Computed values

formula & symmetry & system & theory & remark & result \\
\hline
Cu2 S2 Se2 Sn1 Zn1(100) surface & Fmm2, No. 42 & ZnSnSe$_2$-terminated, with Cu$_2$S$_2$ beneath, from the bulk band edges & DFT (r2SCAN) & - & IP 5.3 eV \\
Mo$_x$Ta$_{1-x}$Se$_2$ (x = 0.75) & P6$_3$/mmc, No. 194 & configurationally random alloy & r²SCAN+rVV10 & - & average Mo–Se bond length 2.54 angstrom; average Ta–Se bond length 2.57 angstrom \\
cubic Y$_2$O$_3$ & - & magnesium replacing yttrium, Wyckoff position 24d at (0.28, 0, 0.25) & DD-RSH-CAM & further charges may be stable & E$_{ZPL}$ (electron capture, initial charge 0) 4.74 eV; relaxation energy E$_{rel}$ (electron capture, initial charge 0) 1.49 eV; mean phonon energy E$_{ph}$ for capture of an electron by the 0 charge state 48 meV; Huang–Rhys factor S (lower bound, electron capture, q = 0) 30.9; classical energy barrier to non-radiative electron capture by the defect in charge state 0 1.78 eV; luminescence peak if a centre of charge 0 captures an electron radiatively 3.25 eV \\
Ni4 Sc1 Sn1(111) surface & F$\bar{4}$3m, No. 216 & terminated by 3 Ni, with Sc beneath & DFT (r2SCAN) & - & vacuum work function 4.8 eV \\
stannite-type CuZn$_2$InS$_4$ & - & nitrogen replacing sulfur & r²SCAN with HSE06 band edges & further charges may be stable & unpaired-spin count for q = 0 1; unpaired-spin count for q = -1 0.00 \\
Ca2 Nb2 O7(110) surface & Cmc2$_1$, No. 36 & O-terminated, with Nb and O beneath, from the bulk band edges & DFT (r2SCAN) & - & CBM depth below vacuum 3.2 eV \\
jadeite (NaAlSi$_2$O$_6$) & - & (11$\bar{1}$) face, NaO-terminated, with SiO beneath, from the bulk band edges & DFT (r2SCAN) & - & CBM depth below vacuum 1.2 eV \\
Ba1 P1 Pt2(001) surface & I4$_1$/amd, No. 141 & terminated by half a layer of Pt, with BaP beneath & r²SCAN+rVV10 & - & vertical relaxation of surface platinum (negative towards the centre of the slab) -2.80 angstrom \\
B4 Ce1 Os4(110) surface & P4$_2$/n, No. 86 & Ce-terminated, with B beneath and, on the other side, B-terminated, with Os beneath & DFT (r2SCAN) & - & surface energy averaged over both terminations 2.45 J/m²; mean tensile surface stress averaged over in-plane directions -0.6 N/m \\
10H-SiC & P3m1, No. 156 & vanadium replacing silicon, 1c site (2/3, 1/3, 0.7) & r²SCAN with HSE06 band edges & - & FWHM at room temperature of the luminescence from hole capture by a centre of charge 0 0.40 eV \\
Al1 Fe1 Ru2(100) surface & Fm$\bar{3}$m, No. 225 & terminated by 2 Ru, with FeAl beneath & DFT (r2SCAN) & - & vacuum work function 4.3 eV \\
C$_{14}$H$_{13}$N$_5$O$_5$ & P$\bar{1}$, No. 2 & oxygen vacancy, crystallographic site 2i, (x, y, z) = (0.38, 0.73, 0.93) & r²SCAN+rVV10 with HSE06 band edges & Its formation energy is below zero at every Fermi level, so either the crystal takes up this defect in bulk, or a competing phase that would limit it isn't listed & E$_{ZPL}$ (electron capture, initial charge +1) 2.36 eV; relaxation energy E$_{rel}$ (electron capture, initial charge +1) 0.45 eV; mean phonon energy E$_{ph}$ for capture of an electron by the +1 charge state 117 meV; classical energy barrier to non-radiative electron capture by the defect in charge state +1 2.00 eV; luminescence peak if a centre of charge +1 captures an electron radiatively 1.91 eV; emission FWHM at room temperature for electron capture in charge state +1 0.55 eV \\